Simulation summary

We ran PBEsol on Ca2MgO3 [P-3m1] and found that its elastic constant C13 is 66.63 GPa, its elastic constant C33 is 252.1 GPa, its elastic constant C44 is 85.61 GPa, its Poisson's ratio (Hill average) is 0.234, its longitudinal speed of sound in a polycrystal is 8.181 km/s and its transverse speed of sound in a polycrystal is 4.818 km/s.

When TiAgGa2 [P4/mmm] is calculated with PBEsol, the elastic constant C13 is 93.65 GPa, the elastic constant C33 is 176.8 GPa, the elastic constant C44 is 64.78 GPa, the Poisson's ratio (Hill average) is 0.298, the longitudinal speed of sound in a polycrystal is 4.986 km/s and the transverse speed of sound in a polycrystal is 2.672 km/s.

When HfSn2SiO8 [I-4m2] is calculated with PBEsol, the elastic constant C13 is 131.9 GPa, the elastic constant C33 is 431.4 GPa, the elastic constant C44 is 39.10 GPa, the Poisson's ratio (Hill average) is 0.355, the longitudinal speed of sound in a polycrystal is 6.331 km/s and the transverse speed of sound in a polycrystal is 2.997 km/s.

We ran PBEsol on TiRuAuSn [I-4m2] and found that its elastic constant C13 is 148.8 GPa, its elastic constant C33 is 263.8 GPa, its elastic constant C44 is 39.45 GPa, its Drude plasma energy (mean over directions) is 3.381 eV, its Drude plasma energy (in the basal plane) is 3.548 eV and its Drude plasma energy (along c) is 3.020 eV.

When ordered Cd0.6Zn0.4S0.8Se0.2 [R3m] is calculated with PBEsol, the elastic constant C13 is 44.54 GPa, the elastic constant C33 is 117.0 GPa, the elastic constant C44 is 16.83 GPa, the Poisson's ratio (Hill average) is 0.353, the longitudinal speed of sound in a polycrystal is 4.320 km/s and the transverse speed of sound in a polycrystal is 2.058 km/s.

When Na2AgNbO4 [I-42m] is calculated with GAM, the elastic constant C13 is 38.55 GPa, the elastic constant C33 is 58.32 GPa, the elastic constant C44 is 23.88 GPa, the Poisson's ratio (Hill average) is 0.332, the longitudinal speed of sound in a polycrystal is 4.332 km/s and the transverse speed of sound in a polycrystal is 2.174 km/s.

We ran PBEsol on NaInTe2 [P-3m1] and found that its elastic constant C13 is 16.73 GPa, its elastic constant C33 is 47.55 GPa, its elastic constant C44 is 12.56 GPa, its Poisson's ratio (Hill average) is 0.297, its longitudinal speed of sound in a polycrystal is 3.073 km/s and its transverse speed of sound in a polycrystal is 1.652 km/s.

When ordered Rb3TeSe0.5S0.5 [P3] is calculated with PBEsol, the elastic constant C13 is 10.07 GPa, the elastic constant C33 is 24.69 GPa, the elastic constant C44 is 10.05 GPa, the Poisson's ratio (Hill average) is 0.269, the longitudinal speed of sound in a polycrystal is 2.688 km/s and the transverse speed of sound in a polycrystal is 1.512 km/s.

We ran PBEsol on Ba2ZnTe2F2 [P-4m2] and found that its elastic constant C13 is 35.48 GPa, its elastic constant C33 is 49.09 GPa, its elastic constant C44 is 30.51 GPa, its Poisson's ratio (Hill average) is 0.276, its longitudinal speed of sound in a polycrystal is 3.631 km/s and its transverse speed of sound in a polycrystal is 2.018 km/s.

When YLuV2O8 [I-4] is calculated with r2SCAN, the elastic constant C13 is 105.9 GPa, the elastic constant C33 is 230.4 GPa, the elastic constant C44 is 61.69 GPa, the Poisson's ratio (Hill average) is 0.319, the longitudinal speed of sound in a polycrystal is 6.483 km/s and the transverse speed of sound in a polycrystal is 3.340 km/s.

When ordered Hf0.5Ti0.5Ge [R-3m] is calculated with PBEsol, the elastic constant C13 is 112.0 GPa, the elastic constant C33 is 133.5 GPa, the elastic constant C44 is 86.55 GPa, the Drude plasma energy (mean over directions) is 2.419 eV, the Drude plasma energy (in the basal plane) is 2.247 eV and the Drude plasma energy (along c) is 2.731 eV.

When SrCaRhGa [R3m] is calculated with PBEsol, the elastic constant C13 is 14.50 GPa, the elastic constant C33 is 27.57 GPa, the elastic constant C44 is 6.48 GPa, the Drude plasma energy (mean over directions) is 3.881 eV, the Drude plasma energy (in the basal plane) is 4.078 eV and the Drude plasma energy (along c) is 3.453 eV.

When MnPt5Fe2 [I4/mmm] is calculated with PBEsol (remark: not the ground state), the elastic constant C13 is 181.9 GPa, the elastic constant C33 is 329.4 GPa, the elastic constant C44 is 125.0 GPa, the largest spin moment on one atom is 3.570 μB, the Poisson's ratio (Hill average) is 0.314 and the longitudinal speed of sound in a polycrystal is 4.631 km/s.

We ran HSE06 on TaNb2Ga [P4/mmm] and found that its elastic constant C13 is 120.1 GPa, its elastic constant C33 is 298.2 GPa, its elastic constant C44 is 80.55 GPa, its Poisson's ratio (Hill average) is 0.301, its longitudinal speed of sound in a polycrystal is 5.310 km/s and its transverse speed of sound in a polycrystal is 2.833 km/s.

We ran PBEsol on BaMn2BiAs [I4mm] (remark: not the ground state) and found that its elastic constant C13 is 47.33 GPa, its elastic constant C33 is 83.12 GPa, its elastic constant C44 is 43.26 GPa, its largest spin moment on one atom is 2.238 μB, its Poisson's ratio (Hill average) is 0.266 and its longitudinal speed of sound in a polycrystal is 3.757 km/s.

We ran PBEsol on CsCaSb [P4/nmm] and found that its elastic constant C13 is 12.74 GPa, its elastic constant C33 is 28.59 GPa, its elastic constant C44 is 6.09 GPa, its Poisson's ratio (Hill average) is 0.281, its longitudinal speed of sound in a polycrystal is 2.839 km/s and its transverse speed of sound in a polycrystal is 1.567 km/s.

We ran PBEsol on HfAgGa [P-6m2] and found that its elastic constant C13 is 87.77 GPa, its elastic constant C33 is 183.1 GPa, its elastic constant C44 is 65.67 GPa, its Drude plasma energy (mean over directions) is 4.471 eV, its Drude plasma energy (in the basal plane) is 3.671 eV and its Drude plasma energy (along c) is 5.747 eV.

When BaEu4Sc [P4/mmm] is calculated with PBEsol, the elastic constant C13 is 14.45 GPa, the elastic constant C33 is 22.46 GPa, the elastic constant C44 is 16.71 GPa, the largest spin moment on one atom is 7.202 μB, the Poisson's ratio (Hill average) is 0.240 and the longitudinal speed of sound in a polycrystal is 2.327 km/s.

We ran PBEsol on Ba2Ca2As2O [I4/mmm] and found that its elastic constant C13 is 22.18 GPa, its elastic constant C33 is 86.35 GPa, its elastic constant C44 is 23.16 GPa, its Poisson's ratio (Hill average) is 0.229, its longitudinal speed of sound in a polycrystal is 4.442 km/s and its transverse speed of sound in a polycrystal is 2.632 km/s.

When MgIn2GeN4 [I-42m] is calculated with PBEsol, the elastic constant C13 is 122.6 GPa, the elastic constant C33 is 175.6 GPa, the elastic constant C44 is 100.4 GPa, the Poisson's ratio (Hill average) is 0.303, the longitudinal speed of sound in a polycrystal is 6.273 km/s and the transverse speed of sound in a polycrystal is 3.337 km/s.

When SnHfO3 [R3m] is calculated with PBEsol, the elastic constant C13 is 82.63 GPa, the elastic constant C33 is 158.6 GPa, the elastic constant C44 is 51.83 GPa, the Poisson's ratio (Hill average) is 0.311, the longitudinal speed of sound in a polycrystal is 5.064 km/s and the transverse speed of sound in a polycrystal is 2.650 km/s.

When HgCd2Zn3Te6 [P3m1] is calculated with HISS+SOC, the elastic constant C13 is 29.20 GPa, the elastic constant C33 is 87.85 GPa, the elastic constant C44 is 17.62 GPa, the Poisson's ratio (Hill average) is 0.311, the longitudinal speed of sound in a polycrystal is 3.480 km/s and the transverse speed of sound in a polycrystal is 1.822 km/s.

When Na2SbO3F [I4mm] is calculated with PBEsol+D3, the elastic constant C13 is 51.98 GPa, the elastic constant C33 is 113.8 GPa, the elastic constant C44 is 20.86 GPa, the Poisson's ratio (Hill average) is 0.322, the longitudinal speed of sound in a polycrystal is 5.593 km/s and the transverse speed of sound in a polycrystal is 2.863 km/s.

We ran PBEsol on TiCu2Ge [P4/mmm] and found that its elastic constant C13 is 112.4 GPa, its elastic constant C33 is 187.8 GPa, its elastic constant C44 is 73.47 GPa, its Drude plasma energy (mean over directions) is 4.337 eV, its Drude plasma energy (in the basal plane) is 4.509 eV and its Drude plasma energy (along c) is 3.970 eV.